According to harmonic transition-state theory on optB88-vdW//rev-vdW-DF2, Ta(NH2)Cl* isomerization to Ta(HCl)(NH)* on ε-TaN(10-11) (N termination) (remark: the same calculation in rev-vdW-DF2 missed its lab check on barriers) has a log10 of the forward rate coefficient in s⁻¹ at 200 °C of -16.5, a log10 of the forward rate coefficient in s⁻¹ at 300 °C of -11.1, a log10 of the forward rate coefficient in s⁻¹ at 400 °C of -7.4 and a base-10 logarithm of the reverse reaction rate constant in s⁻¹ at 300 °C of 8.1. At the harmonic transition-state theory on r²SCAN+rVV10//rev-vdW-DF2 level, the elementary step CH3CHCH* + * → CH2CHCH* + H* on tetragonal MoSi2(112) with Si termination (remark: the same calculation in rev-vdW-DF2 missed its lab check on barriers) shows a log10 of the forward rate coefficient in s⁻¹ at 200 °C of 6.1, a log10 of the forward rate coefficient in s⁻¹ at 300 °C of 7.0, a log10 of the forward rate coefficient in s⁻¹ at 400 °C of 7.7 and a log10 of the backward rate constant in site⁻¹ s⁻¹ at 300 °C and unit coverages of 3.8. According to harmonic transition-state theory on optB88-vdW//rev-vdW-DF2, MoO2Br2* + B* -> MoO2Br* + BBr* on Mo (321) (remark: the same calculation in rev-vdW-DF2 missed its lab check on barriers; the saddle has no imaginary mode on a rigid slab; close to its periodic image, so may depend on the cell's size; the barrier may be too low, as DFT didn't follow the whole path) has a log10 k_fwd (s⁻¹ per site, unit coverages) at 200 °C of -2.9, a log10 k_fwd (s⁻¹ per site, unit coverages) at 300 °C of -0.2, a log10 k_fwd (s⁻¹ per site, unit coverages) at 400 °C of 1.7 and a log10 of the backward rate constant in site⁻¹ s⁻¹ at 300 °C and unit coverages of 3.1. At the harmonic transition-state theory on optB88-vdW//rev-vdW-DF2 level, the reaction TaCp(CO)4* + H* → Ta(CO)4* + CpH* on Al-terminated Al3Ta(110) (remark: the same calculation in rev-vdW-DF2 missed its lab check on barriers; the surface itself rearranges; only an estimate, as no saddle converged) shows a log10 k_fwd (s⁻¹ per site, unit coverages) at 200 °C of -5.2, a log10 k_fwd (s⁻¹ per site, unit coverages) at 300 °C of -1.9, a log10 k_fwd (s⁻¹ per site, unit coverages) at 400 °C of 0.5 and a log10 of the backward rate constant in site⁻¹ s⁻¹ at 300 °C and unit coverages of -9.4. At the harmonic transition-state theory on r²SCAN+rVV10//rev-vdW-DF2 level, the dissociation of adsorbed SiCl2SiCl3 into adsorbed SiCl3 and SiCl2 on the Si-terminated NbSi2(10-12) surface (remark: the same calculation in rev-vdW-DF2 missed its lab check on barriers; the saddle has no imaginary mode on a rigid slab) shows a log10 of the forward rate coefficient in s⁻¹ at 200 °C of 8.0, a log10 of the forward rate coefficient in s⁻¹ at 300 °C of 8.7, a log10 of the forward rate coefficient in s⁻¹ at 400 °C of 9.3 and a log10 of the backward rate constant in site⁻¹ s⁻¹ at 300 °C and unit coverages of 5.4. At the harmonic transition-state theory on RPBE//rev-vdW-DF2 level, ligand loss from adsorbed Ru(cyclo[CCHCHCHCHCH])(chd) to give Ru(chd)* and cyclo[CCHCHCHCHCH]* on Ru(10-15) (chd: 1,3-cyclohexadiene) shows a log10 of the forward rate coefficient in s⁻¹ at 200 °C of 1.2, a log10 of the forward rate coefficient in s⁻¹ at 300 °C of 3.3, a log10 of the forward rate coefficient in s⁻¹ at 400 °C of 4.7 and a log10 of the backward rate constant in site⁻¹ s⁻¹ at 300 °C and unit coverages of 1.0. According to harmonic transition-state theory on r²SCAN+rVV10//rev-vdW-DF2, the reaction Ru(dmbd)(CO)3* → Ru(dmbd)(CO)2* + CO* on Al-terminated RuAl(100) (dmbd: 2,3-dimethylbutadiene) (remark: the same calculation in rev-vdW-DF2 missed its lab check on barriers) has a log10 of the forward rate coefficient in s⁻¹ at 200 °C of 5.1, a log10 of the forward rate coefficient in s⁻¹ at 300 °C of 6.4, a log10 of the forward rate coefficient in s⁻¹ at 400 °C of 7.3, a log10 of the backward rate constant in site⁻¹ s⁻¹ at 300 °C and unit coverages of -5.1 and a log10 of the fraction of gas-phase collisions with the surface that lead to reaction at 300 °C of -2.6. At the harmonic transition-state theory on r²SCAN+rVV10//rev-vdW-DF2 level, CH3CCH* -> CH3CC* + H* on IrSi(011) with Si termination, in the b < a < c setting (remark: the same calculation in rev-vdW-DF2 missed its lab check on barriers) shows a log10 of the forward rate coefficient in s⁻¹ at 200 °C of 1.8, a log10 of the forward rate coefficient in s⁻¹ at 300 °C of 3.8, a log10 of the forward rate coefficient in s⁻¹ at 400 °C of 5.2, a log10 of the backward rate constant in site⁻¹ s⁻¹ at 300 °C and unit coverages of 6.0 and a log10 of the fraction of gas-phase collisions with the surface that lead to reaction at 300 °C of 0.0.